Calculated properties

With DFT-r2SCAN, we obtain for zirconium tantalum nitride (Zr₃Ta₂N₆) (space group R3̄m) a formation enthalpy of -1.5 eV per atom.

Calculations on intermetallic Zr₂Be₁₇ (213̄1) (space group R3̄m) with r²SCAN+rVV10 yield an E_surf of 3.0 J m⁻².

Calculations on Mg2HgF6 (space group P42/mnm) with DFT-r2SCAN yield a formation enthalpy of -3.0 eV per atom.

With r²SCAN+rVV10, we obtain for beta-TeO₃ (112̄0) an IE (semilocal DFT) of 10.35 eV and a semilocal electron affinity χ = E_vac − EC of 8.28 eV.

Calculations on Al₂(CN₂)₃ (space group R3̄c) with DFT-r2SCAN yield a mass per unit volume of 2.47 g cm⁻³, a formation energy with respect to competing phases of 70 meV per atom and a cohesive energy Ec of 5.87 eV per atom.

With r²SCAN+rVV10, we obtain for (CO₂)₂(SO₃) (space group P2₁) a mass per unit volume of 2.00 g cm⁻³, a formation energy with respect to competing phases of 30 meV per atom and a cohesive energy Ec of 5.11 eV per atom.

With r²SCAN+U, we obtain for magnesium cobalt aluminum oxide (MgCo₃Al₈O₁₆) (space group P4̄m2) a mass per unit volume of 4.20 g cm⁻³ and a formation energy with respect to competing phases of 0 meV per atom.

With DFT-r2SCAN, we obtain for intermetallic ScZr₂Ni₂ (21̄1̄6) (space group R3̄) (spin-unpolarized) a work function Φ of 3.6 eV.

Calculations on KBa₂AsO (space group Pnma) with r²SCAN+rVV10 yield a shear modulus G of 20 GPa and a Young's modulus of 52 GPa.

With DFT-r2SCAN, we obtain for intermetallic Sr₂PtGa₃ (space group P6̄m2) a formation enthalpy of -0.7 eV per atom.

Calculations on the (101) surface of Dy2Au2Sn (space group P42/mnm) with DFT-r2SCAN yield a r2SCAN-calculated energy of nondissociative adsorption of N₂ of -0.64 eV.

With r²SCAN+rVV10, for its lowest face, we obtain for mercury tin selenide (HgSn₉Se₁₈) (space group C2/m) a surface energy of 0.12 J m⁻² and an ionization potential of the surface of 5.55 eV.

With DFT-r2SCAN, we obtain for the (100) surface of AgAu2Al3O6 (space group C2/m) an ionization potential of 4.7 eV.

With HSE06+TS (on r²SCAN+rVV10's structures), we obtain for vanadium molybdenum oxide (V₂Mo₂O₁₁) (space group R3̄m) (scheme: MBD-FI, parts: layers) a HSE06+TS exfoliation energy of 46.1 meV/Å².

Calculations on potassium copper hafnium sulfide (KCuHfS₃) (space group P2₁/m) with DFT-r2SCAN yield a formation enthalpy of -1.5 eV per atom.

Calculations on Ti2GeSi3 (space group Pmma) with DFT-PBEsol yield a formation enthalpy of -0.6 eV per atom.

With DFT-r2SCAN, we obtain for AgHg₂BS₄ (120) (space group Pmn2₁) an E_surf of 0.2 J m⁻².

Calculations on Sc4As3 (space group I-43d) with DFT-r2SCAN yield a formation enthalpy of -1.4 eV per atom.

Calculations on Cu₉O₈(O₂) (space group P2₁/c) with r²SCAN+U+rVV10 yield a shear modulus G of 42 GPa and a Young's modulus of 114 GPa.

With DFT-r2SCAN, we obtain for intermetallic Sc₂AgZn (111) (space group Fm3̄m) a work function Φ of 3.2 eV.

With DFT-r2SCAN, we obtain for CsTb₃Ni₂Cu₆Si₆As₂ (space group P4̄m2) a formation enthalpy of -0.6 eV per atom.

With a learned potential, on a structure that it relaxed and DFT didn't, we obtain for intermetallic Zr₅In₇Ga₅Sn₃ (space group Cccm) (partner: Fe(001), face: (0 0 1)) a work of adhesion to Fe(001) from a machine-learning potential (structure relaxed with the potential, not with DFT) of 4.15 J m⁻².

Calculations on RbNaGe₂O₅ (space group P2₁/c) with DFT-HSE06 yield a net spin moment of 0.0 Bohr magnetons per atom.

With DFT-r2SCAN, we obtain for the (210) surface plane of molybdenum phosphide (Mo₂P) (space group Pnma) an E_surf of 2.1 J m⁻².